First-principles data

GeSiSn2 (Fmm2) was studied in DFT-PBEsol, where its bulk modulus K equals 50 GPa.
Ge9Sn5 (R3m) was studied in PET-OMAD-S (machine-learned potential), where its E_f equals 0.04 eV per atom.
Within vdW-DF-cx, Mg3O4Zn (P-6m2) (+1% uniaxial strain along [11-20]) is found to have a volume of 11.5 Å³/atom.
Within MACE-MPA-0+D3(BJ) (machine-learned potential), epsilon-indium monoselenide (+1% uniaxial strain along [11-20]) is found to have a lowest zone-centre optic mode frequency (negative when imaginary) of 16.73 1/cm.
Within DFT-HSE06, Be5Se2Te3 (I-4m2) is found to have a bulk modulus K of 68 GPa.
TiWSTe3 (Cm) was studied in rVV10, where its maximum zone-centre phonon frequency ω_max of the modelled cell equals 334.1 1/cm.
Within HISS, magnesium indium selenide (I-42m) (+1.6% biaxial strain in the (110) plane) is found to have a calculated E_gap of 2.33 eV.
Within PET-OMat-S+D3(BJ) (machine-learned potential), calcium silicon nitride (I-42d) is found to have an elastic tensor component C44 of 109.4 GPa, an isotropic Poisson ratio (VRH) of 0.278, a longitudinal sound velocity v_l (polycrystalline) of 8.340 km s⁻¹, a S-wave velocity of the polycrystalline material of 4.626 km s⁻¹ and a Debye temperature derived from elastic moduli of 671.6 K.